Formula  Symmetry  Theory  Drude plasma frequency [eV]  Root-mean-square Fermi velocity [×10⁵ m/s]  ρλ [×10⁻¹⁶ Ω m²]  Lowest plasma frequency ωp [eV]  Largest principal plasma frequency [eV]  Figure of merit ρλ along the optimal transport axis [×10⁻¹⁶ Ω m²]
Sc6CoAl2  P-62m  r2SCAN  2.57  3.12  25.8  1.59  3.84  12.5
La2Ir4AlSi3  P-4m2  r2SCAN  3.87  4.05  14.4  2.78  4.31  11.9
La3Ag4Au4  Immm  r2SCAN  3.75  4.81  18.5  3.32  4.15  15.3
CaIn5Bi2  Pbam  r2SCAN+rVV10  4.13  7.05  21.9  3.24  4.94  16.8